Simulation summary

- CuZrSiP (P4/nmm), r²SCAN geometry: r2SCAN with spin–orbit coupling + Boltzmann transport with a constant mean free path (remark: not checked against measurements) transverse orbital magnetoresistance Δρ/ρ at Bλ = 100 T nm (averaged over three axes) 3.0 %, transverse orbital magnetoresistance Δρ/ρ at Bλ = 1000 T nm (averaged over three axes) 100 %, longitudinal orbital MR ratio [ρ(B) − ρ(0)]/ρ(0) at Bℓ = 100 T nm, three-axis mean 1.6 %, longitudinal orbital MR ratio [ρ(B) − ρ(0)]/ρ(0) at Bℓ = 1000 T nm, three-axis mean 53 %